DFT results

compound & symmetry & theory & bulk modulus B0 [GPa] \\
\hline
Nb3Te2 & #139 & LDA & 68 \\